Computed values

Formula & Space group & Functional & Result \\
\hline
Ca2(Se2O5)(SeO3) & P-1 & DFT (r2SCAN) & gap slope with pressure -50.0 meV/GPa; theoretical gap slope with log volume 1.81 eV; theoretical least direct gap slope with log volume 2.31 eV; hydrostatic bulk modulus 36.3 GPa \\
Li3LuSb2 & P-3m1 & DFT (r2SCAN) & field gradient Vzz (Lu) -2.80 ×10²¹ V/m²; field gradient's asymmetry (Lu) 0.00; quadrupole coupling size (Lu) 236 MHz; highest NQR line (Lu) 50.6 MHz; field gradient Vzz (Sb) 0.00 ×10²¹ V/m² \\
Ca2Ta2O6F & Fd-3m & DFT (r2SCAN) & field gradient Vzz (Ca) -0.87 ×10²¹ V/m²; field gradient's asymmetry (Ca) 0.00; quadrupole coupling size (Ca) 0.853 MHz; highest NQR line (Ca) 0.183 MHz; field gradient Vzz (Ta) 18.4 ×10²¹ V/m²; field gradient's asymmetry (Ta) 0.00 \\
F6 K1 Na1 W1 & P$\bar{3}$1c & hybrid DFT (HSE06) & theoretical band gap 2.08 eV \\
Ag1 Mn1 O1 Se1 & P4/nmm & DFT (r2SCAN) & nearest neighbours (Mn–O) 2.04 Å; nearest neighbours (Mn–Se) 2.56 Å; nearest neighbours (Ag–Se) 2.68 Å \\
LiYb4AuO8 & Cmmm & DFT (r2SCAN) & distance to the next valence band of its spin 0.00 eV \\
Au1 Rh2 Y5 & I4/mcm & DFT (r2SCAN) & plasma frequency 2.11 eV; rms Fermi velocity 2.68 ×10⁵ m/s; resistivity times mean free path 31.5 ×10⁻¹⁶ Ω m²; lowest plasma frequency 1.98 eV; highest plasma frequency 2.17 eV; resistivity times mean free path along best axis 30.2 ×10⁻¹⁶ Ω m² \\
Y12Ni6Bi & Im-3 & DFT (r2SCAN) & electrons per atom (filled shells, Y 4d) 2.1; band centre from the Fermi level (filled shells, Y 4d) -1.59 eV; electrons per atom (filled shells, Ni 3d) 8.9; band centre from the Fermi level (filled shells, Ni 3d) -2.04 eV; electrons per atom (filled shells, Bi 6s) 1.6; band centre from the Fermi level (filled shells, Bi 6s) -11.35 eV \\
Au2 In1 Mg4 & R$\bar{3}$m & DFT (r2SCAN) & unscreened plasma energy of free electrons 6.65 eV; least unscreened plasma energy over polarisations 5.87 eV; lowest plasmon 9.75 eV; plasmonic quality −ε1/ε2 at 633 nm 0.70; sunlight absorbed by an opaque piece 22 %; daylight through a 10 nm film 18 % \\
Cd1 O1 Ra1 Se1 & P6$_3$mc & r²SCAN+rVV10 & distance to the next valence band 0.00 eV \\
Ni3 Si1 Y2 & P6$_3$/mmc & DFT (r2SCAN) & electrons per atom (filled shells, Y 4d) 2.3; band centre from the Fermi level (filled shells, Y 4d) -2.54 eV; electrons per atom (filled shells, Ni 3d) 8.8; band centre from the Fermi level (filled shells, Ni 3d) -2.03 eV; electrons per atom (filled shells, Si 3p) 3.2; band centre from the Fermi level (filled shells, Si 3p) -3.46 eV \\
Mg1 O10 V5 & P1 & hybrid DFT (HSE06) & theoretical least direct gap 1.88 eV \\
Ag1 Sn2 Sr3 & Pnma & DFT (r2SCAN) & formation energy -0.63 eV per atom \\
Hf1 Ru2 Sc1 & Fm$\bar{3}$m & DFT (r2SCAN) & nearest neighbours (Hf–Ru) 2.78 Å; nearest neighbours (Sc–Ru) 2.78 Å \\
Cr1 Mg2 N4 Ti1 & P2/m & DFT (r2SCAN) & reflectance (450 nm) 36 %; reflectance (550 nm) 30 %; reflectance (633 nm) 26 %; reflectance (650 nm) 25 % \\
Au3 Ta1 & Pmmn & DFT (r2SCAN) & nearest neighbours (Au–Au) 2.78 Å; nearest neighbours (Ta–Au) 2.81 Å \\
Ba1 Br5 Li1 Rb2 & Cmc2$_1$ & r²SCAN+rVV10 & theoretical least direct gap 4.71 eV \\
Ge2 H1 La2 Sc2 & I4/mmm & DFT (r2SCAN) & plasma frequency 2.17 eV; rms Fermi velocity 2.87 ×10⁵ m/s; resistivity times mean free path 32.1 ×10⁻¹⁶ Ω m²; lowest plasma frequency 1.47 eV; highest plasma frequency 2.45 eV; resistivity times mean free path along best axis 25.8 ×10⁻¹⁶ Ω m² \\
Bi1 C2 In1 Sc4 & P$\bar{6}$m2 & DFT (r2SCAN) & mean Bader basin volume (Sc) 11.1 Å³; mean Bader basin volume (In) 34.3 Å³; mean Bader basin volume (C) 18.6 Å³; mean Bader basin volume (Bi) 33.5 Å³ \\
Au5 Mg2 Zn1 & Pbam & DFT (r2SCAN) & interband ε2 (0.5 eV) 124; interband ε2 (0.75 eV) 46; interband ε2 (1 eV) 26; interband ε2 (1.25 eV) 20; interband ε2 (1.5 eV) 16; interband ε2 (2 eV) 12 \\
Hg1 I3 Li1 & Cmc2$_1$ & r²SCAN+rVV10 & mean electron effective mass 0.49 electron masses \\
HfMoN2 & Pnma & DFT (r2SCAN) & mean interband ε2 from 800 to 2500 nm 18 \\
Au2 Ca8 Ir1 & Cm & DFT (r2SCAN) & nearest neighbours (Ca–Au) 2.90 Å; nearest neighbours (Ca–Ir) 2.93 Å \\
C$_{20}$H$_{34}$N$_4$O$_8$Pd & P$\bar{1}$ & r²SCAN+rVV10 shifted to the HSE06 gap & onset of direct absorption at 1 per μm 4.89 eV; theoretical onset above band gap 0.73 eV; onset of direct absorption at 10 per μm 4.92 eV; direct absorption at 589 nm 0.00 per μm; efficiency of an ideal solar cell 0.5 μm thick by direct absorption 0.0 % \\